DFT results

Formula & Space group & System & Method & Remark & Result \\
\hline
hafnium disilicide & Cmcm & (110) face, C49 structure, axes c < a < b, 17.7 Å slab, cut between atomic planes 0.70 Å apart, with Si outermost on both sides, reconstructed in a cell of 3.64 × 15.05 Å, on one of the slab's two faces, for the outermost Si atom & r2SCAN meta-GGA & r2SCAN probably overstates the clean faces' magnetism; may depend on the slab's thickness; the slab may have begun to change phase, so it may depend on the thickness & Bader partial charge Q$_{B}$ (min. of 2 distinct values) -0.40 e; Bader charge (higher of 2 distinct values) -0.06 e; d$_{min}$(Si-Si), lower of 2 distinct values 2.276 angstrom; d$_{min}$(Si-Si), higher of 2 distinct values 2.328 angstrom; magnetic moment on the atom 0.00 μ_B \\
Cu(Me-amd) + CH$_{3}$ → Cu(CH$_{3}$NC(CH$_{2}$)NCH$_{3}$) + CH$_{4}$ in the gas phase & - & Me-amd: N,N'-dimethylacetamidinate & ωB97X-D3(BJ) & - & internuclear separation of the reacting C–H bond in the first reactant 1.10 angstrom; C–H Mayer bond order in the first reactant (reacting bond) 0.94; Hirshfeld charge of Cu in the first reactant 0.38 e; q$_{Hirshfeld}$(C) at the reaction site in the first reactant -0.11 e \\
θ-alumina & C2/m & N–F defect pair ($\mathrm{N_{O}}$–$\mathrm{F_{O}}$), charge +1, spin 1/2, on the O site with 3 Al at a mean 1.83 Å and the O site with 3 Al at a mean 1.79 Å, about C1 symmetry, nucleus: F with 2 Al at 1.80 to 2.09 Å, part of the defect, 2.79 Å from the atom with the most spin & r2SCAN on HSE06 geometries & in a test radical the isotropic part was over 25% off the all-electron value & ¹⁹F isotropic hfc constant 5.83 MHz; anisotropic hf coupling A$_{aniso}$ of ¹⁹F (A∥ = A$_{iso}$ + 2A_aniso) 7.86 MHz \\
clean monoclinic HfO$_{2}$(001) slab & - & B atom (bonded to 4 H and B; 1.8 Å above the adsorbate-free surface's top heavy atom) of intact adsorbed B2H6, adsorbed at a surface density of 0.95 × 10¹⁴ per cm² & HSE06 ΔSCF on r2SCAN+rVV10 geometries & its lab check passed, but had no case like this; the surface is metastable, as it has a lower form; at best metastable, as a reacted form is lower; a bond of the surface opens & B 1s binding energy (referenced to the vacuum level of the adsorbate-free surface, calibrated to one measured line) 196.29 eV \\
the aqueous cleavage of the Si-C bond of Si(OH)3-CH3 (a cluster model of a low-k organosilicate) by HF & - & no further explicit waters, etchant at 1 mol/L, associative path & ωB97M-V/SMD//B3LYP-D4 & this method missed its lab check & reactant-complex free energy at 25 °C, referenced to the free reactants 4.1 kJ mol⁻¹; Gibbs energy of activation for TS1 measured from the separated reactants (Si-F formation and H transfer, 25 °C) 97.6 kJ mol⁻¹; ΔG(separated reactants → intermediate adduct) at 25 °C 54.5 kJ mol⁻¹; ΔG(isolated reactants → transition state 2) for Si–C cleavage accompanied by H transfer at 25 °C 158.1 kJ mol⁻¹; G$_{rel}$ of the product complex (25 °C, reference: infinitely separated reactants) -111.4 kJ mol⁻¹ \\
α-cristobalite SiO2(101) with 4.9 single silanols per nm² & - & band of the symmetric C-H stretch of CH3 bonded to Si (3 modes per cell) at the reacting site after the step Hf-O-H* + SiMe3(NMe2) → Hf-O-SiMe3* + HNMe2 (earlier: HfCl4 binds at O-H and loses Cl as HCl, then H2O replaces the grafted group's Cl with OH, releasing HCl (three times)), 1.6 nm² cell & DFT (PBEsol) & not checked against measurements; another conformer than in r2SCAN+rVV10; a dipole slope is far from the other methods'; the product may have lower forms; rough, from few k-points & IR band intensity per simulation cell (sum over both field directions parallel to the surface) 4.3 km/mol \\
IGZO & P2/m & Zn–N defect pair ($\mathrm{Zn_{Ga}}$–$\mathrm{N_{O}}$), cation-ordered structure, O site coordinated by 2 Ga + 2 Zn (mean distance 2.03 Å), total magnetic moment 1 μB for q = -1 and 0 μB for q = -2 & HSE06 hybrid DFT & the pair isn't bound at some charges; such barriers missed their lab check, and real ones can be far lower & classical electron-capture energy barrier from the crossing of the configuration-coordinate curves, initial charge -1 0.15 eV; E$_{b}$ (Marcus), electron capture, q = -1 0.13 eV; classical hole trapping barrier from configuration-coordinate potential energy curves, defect charge -2 before capture 1.21 eV; activation barrier for capture of a hole at charge -2, Marcus model 0.48 eV \\
free-standing Hf$_{0.5}$Zr$_{0.5}$O$_{2}$ slab (parent phase: polar orthorhombic Pca21, orientation: (010), cation layers: 6) & - & polar axis c, Hf and Zr in alternate planes, 2×1 cell, bare, doped with 1 Ti for Hf per 53 Å² cell, dopants in the second cation layer & r2SCAN+rVV10 & not checked against measurements; the k-mesh can miss a band edge & ionisation energy at the face closer to the dopants 7.90 eV; IP (far surface) 8.08 eV; EA (surface nearest the dopants) 4.50 eV; electron affinity χ on the far side of the film 4.68 eV; theoretical E$_{gap}$ (counting any surface states) 3.40 eV \\
amorphous oxide with a metal composition of In:Ga:Zn = 1:1:2 & - & O atom (neighbours Ga at 1.91 Å (which has 4 O), Ga at 1.94 Å (4 O), Zn at 1.95 Å (4 O)), pristine structure from quench run 6, 1 eV line broadening, absolute energy scale set by the measured peak of ZnO & LAK with a full core hole on r2SCAN geometries & such values missed their lab check; a learned potential made the glass & E$_{onset}$ (O K-edge, σ = 0.25 Mb) 532.36 eV; spectral centroid E$_{c}$ of the oxygen K-edge absorption in the range 528 to 548 eV 538.40 eV; oxygen K-edge absorption peak energy (1st of 2 peaks) 534.3 eV; energy of the 2nd of 2 maxima in the oxygen K-edge X-ray absorption spectrum 542.2 eV \\
NH$_{2}$ on bare WC(0001) (W termination) & - & coverage 1.14 per nm², reacted: split into NH (on W) and H (on W), 1 N-H bond opened & vdW-DF2 & the same calculation in r2SCAN+rVV10 missed its lab check; other products may be lower & ΔE$_{ads}$, reactive, from the gas phase (exothermic < 0) -4.73 eV \\
the reaction Ru(MeCp)2* + O* → Ru(MeCp)* + cyclo[C(CH3)(O)CHCHCHCH]* on Ru(0001) precovered with 7.5 O per nm² & - & 1.59 nm² cell & harmonic transition-state theory on rev-vdW-DF2 & this method missed its lab check on clean surfaces' barriers; only an estimate, as no saddle converged; may be too fast, as any rise to the separated fragments isn't counted & log10 of the forward rate coefficient in s⁻¹ per surface site at 200 °C, for unit coverages of the reactants -11.3; log10 of the forward rate coefficient in s⁻¹ per surface site at 300 °C, for unit coverages of the reactants -7.0; log10 of the forward rate coefficient in s⁻¹ per surface site at 400 °C, for unit coverages of the reactants -4.0 \\
intermediate of the gas-phase ligand exchange Rh(EtCp)(CO)2 + AlCl3 → RhCl(CO)2 + Al(EtCp)Cl2 & - & singlet state, after bond formation but before bond cleavage & ωB97X-D3(BJ) & - & entropy difference ΔS vs. free reactants (298 K, 1 bar) -178.2 J/(mol K); net charge of the first reactant fragment from Hirshfeld population analysis 0.24 e \\
a-Si$_{2}$N$_{2}$O carrying 1.7 NH$_{2}$, 3.4 OH and 3.4 NH groups per square nanometre & - & B atom (bonded to 3 Cl, and to O of the surface) of intact adsorbed BCl3, adsorbed at a surface density of 0.85 × 10¹⁴ per cm² & r2SCAN+rVV10 & one small patch, and a learned potential made the glass; the surface is metastable, as it has a lower form; a bond of the surface opens & d$_{min}$(B–Cl) 1.85 angstrom; maximum bond distance r$_{max}$(B–Cl) 1.95 angstrom; length of the B-O bond to the substrate 1.40 angstrom; Δz above the uppermost heavy atom of the adsorbate-free surface 0.3 angstrom \\
layered hexagonal (held flat) Zn0.67Mg0.33O with Sc on 12.5% of the cation sites and compensating vacancies on 6.25% of the cation sites & - & stress-free, one quasi-random Zn23Mg16Sc6O48 cell & r2SCAN+rVV10 & - & average volume per cation 22.79 Å3; c/a axial ratio 1.243 \\
dinickel silicide & Pnma & vacancy-mediated migration of Ca, substitutional on the Ni site, paired with a Ni vacancy, b < a < c setting & PBEsol on r2SCAN geometries & not checked against measurements; an upper bound; activation energies built on it missed their lab check & migration energy along [100] 1.76 eV; E$_{m}$ (3D), upper bound 2.02 eV \\
layered hexagonal (held flat) Al0.75Sc0.25N with Ca on 2.08% of the cation sites and O on 2.08% of the anion sites & - & stress-free, one quasi-random Al35Sc12CaN47O cell & HSE06 on r2SCAN+rVV10 geometries & not checked against measurements & valence-band maximum relative to that of the wurtzite phase, aligned at the anions 1.16 eV; CBM relative to wurtzite CBM (aligned at the anions) -0.37 eV \\
clean GaAs(110) surface & - & reaction AsH3(g) → AsH2* + H* (dissociative adsorption; AsH2 goes to the Ga atom and H to the N atom) at two bonded surface atoms (bare Ga and bare N), 1.35 nm² surface cell & transition-state theory on ωB97M-V//r2SCAN+rVV10 & r2SCAN+rVV10 missed its lab check on barriers & log10 r (r in s⁻¹ per free site), from the gas phase at 1 Torr and 400 °C -0.3; log10 r (r in s⁻¹ per free site), from the gas phase at 1 Torr and 550 °C 0.3; log10 r (r in s⁻¹ per free site), from the gas phase at 1 Torr and 700 °C 0.8; log10(k/s⁻¹) from the adsorbed state at 400 °C 5.2; log10(k/s⁻¹) from the adsorbed state at 550 °C 6.6; log10(k/s⁻¹) from the adsorbed state at 700 °C 7.6 \\
gallium phosphide & - & O–Mg defect pair ($\mathrm{O_{P}}$–$\mathrm{Mg_{Ga}}$), charge -1, spin 1/2, about Cs symmetry, nucleus: Ga with 3 P at 2.36 to 2.38 Å, with the most spin & DD-PBE0 on HSE06 geometries & - & Voronoi spin population of the atom 0.386 electrons \\
bare Ag(111) & - & ordered monolayer of the carboxylic acid C7H6O2 (R-COOH → RCOO* + ½ H2, R = phenyl), 3.47 molecules per nm², 1 per cell & BEEF-vdW on rev-vdW-DF2 geometries & not checked against measurements & energy of reaction per attached molecule starting from the unfunctionalised substrate and the gas (negative if downhill) -0.31 eV; work function of the bare surface 4.63 eV \\
uncoated wurtzite-phase ZnO (10$\bar{1}$0) & - & ordered monolayer of the amine C4H11N (R-NH2 → RNH2*, R = butyl), Γ = 4.47 molecules nm⁻², 3/cell & optB88-vdW on rev-vdW-DF2 geometries & not checked against measurements & energy of reaction per attached molecule starting from the unfunctionalised substrate and the gas (negative if downhill) -1.73 eV \\
amorphous oxide with a metal composition of In:Ga:Zn = 4:1:1 & - & O atom (bonded to 3 In and 2 Zn; 2.73 Å from the defect) at interstitial H (charge -1; as H on metal; nearest metals Ga at 1.6 Å, In at 2.0 Å, In at 3.1 Å, In at 3.3 Å and In at 3.4 Å) & LAK on r2SCAN geometries & such values missed their lab check; a learned potential made the glass; usually not the lowest form at this charge; includes a lasting rearrangement of the glass & oxygen-17 quadrupolar coupling C_Q -2.27 MHz \\
oxidation of the Si–Ge bond in the SiGe cluster model Si(GeH$_{3}$)(OH)$_{2}$-GeH$_{3}$ by HO$_{2}$⁻ in water & - & +1 explicit H2O, [etchant] = 1 M, multi-step oxidation mechanism & LC-ωPBE-D3(BJ)/SMD//B3LYP-D4 & this method missed its lab check; the change with temperature is unreliable; with so few waters the barrier may be far off; ωB97M-V's barriers for Ge and SiGe are far above those from measured etch rates & lg(k/s⁻¹) per bond from Eyring theory at 80 °C and c(etchant) = 1 mol/L 7.4 \\
HF$_{2}$⁻-induced splitting of Ge(OH)$_{3}$-OGe(OH)$_{3}$ (GeO$_{2}$ model cluster) at its Ge–O bond under aqueous conditions & - & 1 further explicit water, etchant at 1 mol/L, associative path & r2SCAN-D4/SMD//B3LYP-D4 & this method missed its lab check; the change with temperature is unreliable; with so few waters the barrier may be far off & lg(k/s⁻¹) per bond from Eyring theory at 80 °C and c(etchant) = 1 mol/L 9.7 \\
an O vacancy in amorphous In-Ga-Zn oxide (In:Ga:Zn = 3:1:2) & - & 168-atom sample no. 2 & HISS & a learned potential made the glass; not checked against measurements & minimax barrier for long-range diffusion starting at the lowest-energy site, charge state +2 1.23 eV \\